First-principles data

Formula	Symmetry	Case	Method	Remark	Conduction-band effective mass [m_e]	lab value
Ga3Al2P3As2	R3m	-	r2SCAN	-	0.38	-
rhombohedral Cl1 O1 Yb1	R-3m, #166	-1% axial strain in the [11-20] direction	MS1	-	1.24	-
tetragonal Na1 Nb1 O3	P4mm, #99	sheared by +1.8% between the [001] and [110] axes	GLLB-SC	doubtful	0.60	-
beta-Al2TiO5	Cmcm, #63	-	TASK	-	2.59	-
tetragonal At1 Lu3 O4	P4/mmm, #123	-	PBEsol	doubtful	0.75	-
C6H11NO2	P-1	+1% uniaxial strain along [010]	rVV10	doubtful: a label or description may not fit the structure that was computed	2.65	-
orthorhombic Ba1 La2 O4	Cmcm, #63	-	vdW-DF-C09	-	0.73	-
tetragonal As1 Ca2 Cs2 P1	P4mm, #99	-	AM05	-	0.33	-
trigonal Cd2 Hg1 Mg3 Se6	P3m1, #156	-	r2SCAN	-	0.14	-
ScPbIO6	P312	-	HSE06	-	0.70	-
rhombohedral Cl1 F6 Na1	R-3, #148	-	PBEsol	doubtful	1.83	-
tetragonal As1 Mn1 Na1 O4	I-4, #82	-	r2SCAN	-	0.43	-
monoclinic Li1 Mg1 Na1 Se4 Zr1	P2/m, #10	-	HSE06	-	0.48	-
antimonselite (Sb2Se3)	-	-	HSE06+D3	-	0.31	electron mass = 2.2 m_e
In2Ga3P4Sb	Cm	-	GAM	-	0.09	-
Sr4Ti3O10	I4/mmm	at 3 GPa	PBEsol	-	0.58	-